Simulation summary

With DFT-r2SCAN, we obtain for LiErGe (space group P6̄2m, No. 189) a Li c-axis RMS displacement at 298 K of 0.105 Å, a root mean square atomic displacement (Li, ⊥ c, 298 K) of 0.111 Å, an Er c-axis RMS displacement at 298 K of 0.079 Å, a root mean square atomic displacement (Er, ⊥ c, 298 K) of 0.083 Å, a Ge c-axis RMS displacement at 298 K of 0.073 Å and a root mean square atomic displacement (Ge, ⊥ c, 298 K) of 0.084 Å. Calculations on ordered Mg₀.₅Zn₀.₅O (space group Pmc2₁, No. 26) with DFT-r2SCAN yield a √⟨u_a²⟩ of Mg at 298 K of 0.077 Å, a root-mean-square displacement of magnesium atoms along b at 298 K of 0.079 Å, a Mg c-axis RMS displacement at 298 K of 0.084 Å, a √⟨u_a²⟩ of Zn at 298 K of 0.082 Å, a root-mean-square displacement of zinc atoms along b at 298 K of 0.080 Å and a Zn c-axis RMS displacement at 298 K of 0.084 Å. With DFT-r2SCAN, we obtain for SrCaCr₂O₈ (space group I4̄m2, No. 119) a Sr c-axis RMS displacement at 298 K of 0.074 Å, a root mean square atomic displacement (Sr, ⊥ c, 298 K) of 0.102 Å, a Ca c-axis RMS displacement at 298 K of 0.086 Å, a root mean square atomic displacement (Ca, ⊥ c, 298 K) of 0.110 Å, a Cr c-axis RMS displacement at 298 K of 0.073 Å and a root mean square atomic displacement (Cr, ⊥ c, 298 K) of 0.100 Å. Calculations on Ti3InN (space group Cmcm) with DFT-r2SCAN yield a √⟨u_a²⟩ of Ti at 298 K of 0.065 Å, a root-mean-square displacement of titanium atoms along b at 298 K of 0.070 Å, a Ti c-axis RMS displacement at 298 K of 0.067 Å, a √⟨u_a²⟩ of In at 298 K of 0.074 Å, a root-mean-square displacement of indium atoms along b at 298 K of 0.068 Å and an In c-axis RMS displacement at 298 K of 0.070 Å. Calculations on RePCl₉ (space group P1̄, No. 2) with r²SCAN+rVV10 yield a √⟨u_a²⟩ of Re at 298 K of 0.125 Å, a root-mean-square displacement of rhenium atoms along b at 298 K of 0.128 Å, a Re c-axis RMS displacement at 298 K of 0.133 Å, a √⟨u_a²⟩ of P at 298 K of 0.141 Å, a root-mean-square displacement of phosphorus atoms along b at 298 K of 0.143 Å and a P c-axis RMS displacement at 298 K of 0.145 Å. Calculations on ordered Ba₀.₂Ca₀.₈Se (space group C2/m, No. 12) with r²SCAN+rVV10 yield a √⟨u_a²⟩ of Ba at 298 K of 0.094 Å, a root-mean-square displacement of barium atoms along b at 298 K of 0.092 Å, a Ba c-axis RMS displacement at 298 K of 0.092 Å, a √⟨u_a²⟩ of Ca at 298 K of 0.098 Å, a root-mean-square displacement of calcium atoms along b at 298 K of 0.098 Å and a Ca c-axis RMS displacement at 298 K of 0.099 Å. With DFT-r2SCAN, we obtain for chlorothionite (K₂Cu(SO₄)Cl₂) a √⟨u_a²⟩ of S at 298 K of 0.118 Å, a root-mean-square displacement of sulfur atoms along b at 298 K of 0.132 Å, a S c-axis RMS displacement at 298 K of 0.124 Å, a √⟨u_a²⟩ of Cl at 298 K of 0.142 Å, a root-mean-square displacement of chlorine atoms along b at 298 K of 0.176 Å and a Cl c-axis RMS displacement at 298 K of 0.141 Å. Calculations on AgZnNi₂F₈ (space group C2/m, No. 12) with r²SCAN+U yield a √⟨u_a²⟩ of Ni at 298 K of 0.079 Å, a root-mean-square displacement of nickel atoms along b at 298 K of 0.089 Å, a Ni c-axis RMS displacement at 298 K of 0.078 Å, a √⟨u_a²⟩ of F at 298 K of 0.114 Å, a root-mean-square displacement of fluorine atoms along b at 298 K of 0.127 Å and a F c-axis RMS displacement at 298 K of 0.098 Å. Calculations on CuNbO₃F (space group P1̄, No. 2) with DFT-r2SCAN yield a √⟨u_a²⟩ of O at 298 K of 0.103 Å, a root-mean-square displacement of oxygen atoms along b at 298 K of 0.105 Å, an O c-axis RMS displacement at 298 K of 0.081 Å, a √⟨u_a²⟩ of F at 298 K of 0.106 Å, a root-mean-square displacement of fluorine atoms along b at 298 K of 0.090 Å and a F c-axis RMS displacement at 298 K of 0.106 Å. With r²SCAN+U, we obtain for Sr₂FeO₃ (space group Immm, No. 71) a √⟨u_a²⟩ of Sr at 298 K of 0.076 Å, a root-mean-square displacement of strontium atoms along b at 298 K of 0.080 Å, a Sr c-axis RMS displacement at 298 K of 0.071 Å, a √⟨u_a²⟩ of Fe at 298 K of 0.081 Å, a root-mean-square displacement of iron atoms along b at 298 K of 0.062 Å and a Fe c-axis RMS displacement at 298 K of 0.070 Å. With r²SCAN+U, we obtain for VSb₃(PO₄)₆ (space group P1, No. 1) a √⟨u_a²⟩ of P at 298 K of 0.066 Å, a root-mean-square displacement of phosphorus atoms along b at 298 K of 0.066 Å, a P c-axis RMS displacement at 298 K of 0.069 Å, a √⟨u_a²⟩ of O at 298 K of 0.097 Å, a root-mean-square displacement of oxygen atoms along b at 298 K of 0.098 Å and an O c-axis RMS displacement at 298 K of 0.103 Å. Calculations on Sr8V6O19 (space group C2) with r²SCAN+U yield a √⟨u_a²⟩ of O at 298 K of 0.087 Å, a root-mean-square displacement of oxygen atoms along b at 298 K of 0.093 Å and an O c-axis RMS displacement at 298 K of 0.087 Å.